Computed values

According to LDA, a sheet of Bi2Se3 (two layers, parallel, Se over Bi) has an electron affinity of 5.19 eV.
According to HSE06, a freestanding sheet of In$_{2}$SeS (bilayer, 180° twist, Se above a hollow site) (remark: doubtful) has an electron affinity of 4.51 eV.
According to PBE+D3(BJ), a freestanding sheet of BiScSe$_{2}$Te (double layer, 180° relative rotation, Te over a deeper Se site) (remark: doubtful) has an electron affinity of 6.14 eV.
According to rev-vdW-DF2, a freestanding sheet of GeBrI (bilayer, 180° twist, I on top of Ge) (remark: doubtful) has an electron affinity of 4.69 eV.
According to PBE+D3(BJ), a sheet of Bi2Se2Te has an electron affinity of 4.71 eV.
According to PBE+D3(BJ), a freestanding sheet of molybdenum diselenide (bilayer, 180° twist, Se above a hollow site) has an electron affinity of 3.90 eV.
At the PBE+D3 level, a freestanding sheet of SbGaSe$_{2}$S (2L, parallel orientation, Se eclipsing Se) (remark: doubtful) shows an electron affinity of 4.84 eV.
According to PBE+D3(BJ), a freestanding sheet of Zn$_{2}$PBr (bilayer, 0° twist, Br atop Zn) (remark: doubtful) has an electron affinity of 3.97 eV.